DFT results

RbLiMoCl6 (C2) | r²SCAN+U+rVV10 | volume: 28.4 A^3/atom
Zn2RuMg (P4/mmm, no. 123) | DFT (r2SCAN) | number of electrons in occupied 4d states per Ru atom: 8.1 | centroid of the occupied Ru 4d PDOS (E_F = 0): -2.10 eV | number of electrons in occupied 3d states per Zn atom: 10 | centroid of the occupied Zn 3d PDOS (E_F = 0): -7.68 eV
Co5V4As5 (I-4, no. 82) | DFT (r2SCAN) | K_0: 176 GPa
Fr2PoCl6 (Fm-3m, no. 225) | r²SCAN + spin-orbit coupling | SOC-induced valence-band spin splitting: 0.00 meV | linear-in-k valence-band spin-splitting parameter: 0.00 eV Å | SOC-induced conduction-band spin splitting: 0.00 meV | conduction-band spin-splitting coefficient α: 0.00 eV Å
PbGeP2O8 (C2/c, no. 15) | DFT (r2SCAN) | hole effective mass at 23° from the normal to the ab plane: 1.4 m_e | m_h* (∥ b): 2.5 m_e | hole effective mass at 3° from [10−1]: 4.7 m_e
ZrCuKCl6 (P-31c, no. 163) | r²SCAN+rVV10 | Cu NQCC (absolute value): 6.36 MHz | highest-frequency Cu NQR line: 3.18 MHz | electric field gradient V_zz at Zr: -0.54 ×10²¹ V/m² | η_Q(Zr): 0.00 | Zr NQCC (absolute value): 2.31 MHz | highest-frequency Zr NQR line: 0.693 MHz
Ir2SmP2 (P4/nmm, no. 129) | DFT (r2SCAN) (remark: 4f levels left out) | calculated band gap including spin-orbit coupling: 0.00 eV
Ga2Zn2Y (I4/mmm, no. 139) | DFT (r2SCAN) | closest Ga–Ga contact distance: 2.42 Å | minimum Zn–Ga interatomic distance: 2.52 Å | minimum Y–Ga interatomic distance: 3.13 Å
AuRb3Te2 (R-3c, no. 167) | r²SCAN+rVV10 | hydrostatic pressure coefficient of the energy gap: 148 meV/GPa | calculated slope of E_g versus the natural logarithm of volume: -2.22 eV | calculated dE_g^dir/d ln V: -1.75 eV | modulus of hydrostatic compression: 15.0 GPa
InKCl2F2 (P4/mmm, no. 123) | DFT (r2SCAN) | volume: 23.7 A^3/atom
Ru2SrO6 (P63/mcm, no. 193) | DFT (r2SCAN) | mean Ru spin moment together with the spin it induces in its surroundings: 2.45 μB
Ce3NaRb4Se8 (R-3m, no. 166) | r²SCAN+rVV10 | mean atoms-in-molecules (AIM) basin volume for Rb: 28.9 Å3 | mean atoms-in-molecules (AIM) basin volume for Na: 9.7 Å3 | mean atoms-in-molecules (AIM) basin volume for Ce: 20.4 Å3 | mean atoms-in-molecules (AIM) basin volume for Se: 40.0 Å3